According to harmonic transition-state theory on r²SCAN+rVV10//rev-vdW-DF2, the reaction MoF₅* + Si* → MoF₄* + SiF* on Si-terminated Mo₅Si₃(110) (remark: the same calculation in rev-vdW-DF2 missed its lab check on barriers; a much lower path may exist) has a log10 of the site-normalized forward rate constant in s⁻¹ at unit coverages, 200 °C of -2.7, a log10 of the site-normalized forward rate constant in s⁻¹ at unit coverages, 300 °C of 0.2, a log10 of the site-normalized forward rate constant in s⁻¹ at unit coverages, 400 °C of 2.2 and a common logarithm of the rate constant of the back reaction in s⁻¹ per site, at 300 °C and unit coverages of -5.6.

At the optB88-vdW//rev-vdW-DF2 level, splitting of chemisorbed Al(CH₃)F₂ into adsorbed Al(CH₃)F and a fluorine adatom on Al-terminated NiAl(100) (remark: the same calculation in rev-vdW-DF2 missed its lab check) shows a forward activation barrier from the adsorbed reactant of 0.40 eV and a transition-state level on the energy profile, with the gas-phase reactant as zero of -2.19 eV.

At the HSE06-D3(BJ)//r²SCAN+rVV10 with a ωB97M-V cluster correction level, the etch step (*O)SiF3 + HF(g) → *OH + SiF4(g) (HF breaking the last Si-O back bond; once the site has reacted with 2 HF) on α-cristobalite SiO₂ (101) slab, NH₂ coverage 4.9 nm⁻² (1.63 nm² cell) (remark: r2SCAN+rVV10 missed its lab check on barriers; the surface is metastable, as it has a lower form) shows an E_act (adsorbed reactants → TS) of 1.30 eV, a transition-state energy relative to the separated reactants of 0.56 eV and an energy barrier for the back reaction from the adsorbed product complex of 0.82 eV.

According to r²SCAN ΔSCF, an O atom (neighbours Ga at 1.81 Å (which has 4 O), Ga at 1.96 Å (5 O), Ga at 2.00 Å (5 O)) in amorphous Ga-Zn oxide (Ga:Zn = 5:1) (defect-free, quenched sample 6) (remark: not checked against measurements; a learned potential made the glass) has an O 1s core-level binding energy shift relative to the O average in the defect-free film of 0.02 eV.

According to PBEsol on HSE06 geometries, an O vacancy (charge 0; 1.8 Å into the amorphous SiO2 from the interface; nearest its centre are Si at 1.4 Å, Si at 1.4 Å and O at 2.4 Å) in a stack of SiO₂/Si₀.₇₅Ge₀.₂₅(001) stack with the Si₀.₇₅Ge₀.₂₅ coherently strained to silicon (remark: atoms' shifts narrowly missed their lab check; one small model of the interface; the alloy is an ordered stand-in) has a defect-induced initial-state Si 2p binding-energy shift for one atom 1.4 Å from the defect center (lower-valued of 2 site types at that distance) of -0.27 eV, a defect-induced Si 2p XPS binding energy shift in the initial-state approximation for the one atom of the higher-valued of 2 types located 1.4 Å from the center of the defect of -0.09 eV, an initial-state O 1s XPS shift produced by the defect at a single atomic site 2.4 Å from its center of 0.07 eV, an initial-state O 1s XPS shift produced by the defect at a single atomic site 2.5 Å from its center of 0.03 eV, a defect-induced initial-state O 1s binding-energy shift for one atom 2.6 Å from the defect center (lower-valued of 2 site types at that distance) of -0.08 eV and a defect-induced O 1s XPS binding energy shift in the initial-state approximation for the one atom of the higher-valued of 2 types located 2.6 Å from the center of the defect of -0.01 eV.

At the r²SCAN level, the 15 O atoms (those within 4 Å of the defect) at an O vacancy holding one H (charge -1; as H on metal; the missing O was bonded to 1 In, 1 Ga and 1 Zn; nearest metals Ga at 1.5 Å, In at 1.8 Å, Zn at 2.1 Å, In at 3.6 Å and In at 3.6 Å) in amorphous In-Ga-Zn oxide (In:Ga:Zn = 2:1:1) (remark: not checked against measurements; a learned potential made the glass; it may ionize in a larger cell; metals trap two of the electrons, and in HSE06 such forms are almost never as stable as charge +1; without the cell's charged background, about 0.2 eV higher per unit of positive charge) shows a mean initial-state O 1s core-level shift (CLS) in binding energy vs. the same atoms without the defect of -0.14 eV.

At the r²SCAN+rVV10 level, (Be, Hf)-codoped w-GaN with Be on 4.17% and Hf on 4.17% of cation sites (stress-free, one quasi-random Ga44Be2Hf2N48 cell, single domain) (remark: not checked against measurements) shows a C11 of 351 GPa, a C12 of 136 GPa, a C13 of 104 GPa, a C33 of 380 GPa and a C44 of 93 GPa.

According to a mean-field microkinetic model on rev-vdW-DF2 (worse than guessing on published processes), tungsten thermal ALD on the W(110) surface by alternating WOCl₄ and SiH₄ pulses (doses: 10 Pa for 2 s then 100 Pa for 10 s, with 5 s purges) (remark: this model missed its lab check; some by-products' volatility is assumed; by-products leave only because the model's crowding weakens their binding; self-limited growth) has a net W gain per ALD cycle at a substrate temperature of 300 °C of 1.6 atoms/nm² and a net W gain per ALD cycle at a substrate temperature of 400 °C of 3.6 atoms/nm².